[RPBE on rescaled r2SCAN geometries] RuAl in #221, freestanding 0.75 nm thick membrane with (100) surface orientation, made, thickness 5 atomic layers, two Al-terminated surfaces, plus an ordered top-side O adlayer, areal density 5.6 at./nm² (remark: not checked against measurements): oxygen adsorption energy ΔE_ads per adatom (referenced to ½ O2, negative if favorable, without zero-point correction) = -2.74 eV
[RPBE on rescaled r2SCAN geometries] Ta in #229, freestanding 0.7 nm thick membrane with (110) surface orientation, made, 3 atomic layers thick, top surface covered by an ordered oxygen overlayer at 6.5 atoms nm⁻² (remark: not checked against measurements): oxygen adsorption energy ΔE_ads per adatom (referenced to ½ O2, negative if favorable, without zero-point correction) = -4.52 eV
[r2SCAN] Ir in #225, freestanding 1.11 nm thick membrane with (111) surface orientation, made, 5 atomic layers thick, top surface covered by an ordered oxygen overlayer at 7.8 atoms nm⁻² (remark: not checked against measurements): oxygen adsorption energy ΔE_ads per adatom (referenced to ½ O2, negative if favorable, without zero-point correction) = -1.70 eV
[r2SCAN] Cu in #225, freestanding 1.24 nm thick membrane with (111) surface orientation, made, 6 atomic layers thick, top surface covered by an ordered oxygen overlayer at 9 atoms nm⁻² (remark: not checked against measurements; magnetic here, unlike the bulk, perhaps spuriously): oxygen adsorption energy ΔE_ads per adatom (referenced to ½ O2, negative if favorable, without zero-point correction) = -1.14 eV
[r2SCAN] TaN in #187, freestanding 0.72 nm thick membrane with (0001) surface orientation, made, thickness 5 atomic layers, two Ta-terminated surfaces, plus an ordered top-side O adlayer, areal density 6.7 at./nm² (remark: not checked against measurements; for the clean film: magnetic here, unlike the bulk, perhaps spuriously; for the clean film: not relaxed again in its lowest spin state): oxygen adsorption energy ΔE_ads per adatom (referenced to ½ O2, negative if favorable, without zero-point correction) = -5.69 eV
[r2SCAN on rescaled PBEsol geometries] CoAl in #221, freestanding 1.2 nm thick membrane with (110) surface orientation, made, 6 atomic layers thick, top surface covered by an ordered oxygen overlayer at 8.9 atoms nm⁻² (remark: not checked against measurements): oxygen adsorption energy ΔE_ads per adatom (referenced to ½ O2, negative if favorable, without zero-point correction) = -3.53 eV
[RPBE on rescaled r2SCAN geometries] Rh in #225, freestanding 0.76 nm thick membrane with (100) surface orientation, made, 4 atomic layers thick, top surface covered by an ordered oxygen overlayer at 6.9 atoms nm⁻² (remark: not checked against measurements): oxygen adsorption energy ΔE_ads per adatom (referenced to ½ O2, negative if favorable, without zero-point correction) = -1.60 eV
[PBEsol on rescaled r2SCAN geometries] IrAl in #221, freestanding 0.64 nm thick membrane with (110) surface orientation, made, 3 atomic layers thick, top surface covered by an ordered oxygen overlayer at 7.9 atoms nm⁻² (remark: not checked against measurements): oxygen adsorption energy ΔE_ads per adatom (referenced to ½ O2, negative if favorable, without zero-point correction) = -2.97 eV
[r2SCAN] Al3Sc in #221, freestanding 1.18 nm thick membrane with (111) surface orientation, made, 5 atomic layers thick, top surface covered by an ordered oxygen overlayer at 3.5 atoms nm⁻² (remark: not checked against measurements): oxygen adsorption energy ΔE_ads per adatom (referenced to ½ O2, negative if favorable, without zero-point correction) = -4.84 eV
[RPBE on rescaled r2SCAN geometries] CoSi in P213, free-standing 1.1 nm thick (100) film, 20 atomic layers, both faces Co/Si-terminated and cut 0.87 Å above the next Co/Si layer, with 5.2 O atoms/nm² adsorbed in an ordered layer on the top face (remark: not checked against measurements): oxygen adsorption energy ΔE_ads per adatom (referenced to ½ O2, negative if favorable, without zero-point correction) = -2.36 eV
[RPBE on rescaled r2SCAN geometries] MoSi2 in #139, freestanding 1.17 nm thick membrane with (001) surface orientation, made, 9-atomic-layer slab, Si-terminated on both sides, unrelaxed spacing of 1.29 Å to the subsurface Mo layer, ordered O adlayer of 9.7 atoms/nm² on the top surface (remark: not checked against measurements; partly reconstructed from the ideal cut): oxygen adsorption energy ΔE_ads per adatom (referenced to ½ O2, negative if favorable, without zero-point correction) = -2.68 eV
[RPBE on rescaled r2SCAN geometries] NiSi2 in #225, freestanding 1.24 nm thick membrane with (111) surface orientation, made, 12-atomic-layer slab, Si-terminated on both sides, unrelaxed spacing of 0.78 Å to the subsurface Ni layer, ordered O adlayer of 8 atoms/nm² on the top surface (remark: not checked against measurements): oxygen adsorption energy ΔE_ads per adatom (referenced to ½ O2, negative if favorable, without zero-point correction) = -2.06 eV
[PBEsol on rescaled r2SCAN geometries] Ru in P63/mmc, free-standing 1.07 nm thick (0001) film, 5 atomic layers, with 7.9 O atoms/nm² adsorbed in an ordered layer on the top face (remark: not checked against measurements): oxygen adsorption energy ΔE_ads per adatom (referenced to ½ O2, negative if favorable, without zero-point correction) = -2.97 eV
[PBEsol on rescaled r2SCAN geometries] NiSi in #62, freestanding 0.67 nm thick membrane with (010) surface orientation, made, 4 atomic layers thick, top surface covered by an ordered oxygen overlayer at 3.5 atoms nm⁻² (remark: not checked against measurements): oxygen adsorption energy ΔE_ads per adatom (referenced to ½ O2, negative if favorable, without zero-point correction) = -3.62 eV
[RPBE on rescaled r2SCAN geometries] NiAl in #221, freestanding 3.04 nm thick membrane with (110) surface orientation, made, 15 atomic layers thick, top surface covered by an ordered oxygen overlayer at 8.6 atoms nm⁻² (remark: not checked against measurements): oxygen adsorption energy ΔE_ads per adatom (referenced to ½ O2, negative if favorable, without zero-point correction) = -3.14 eV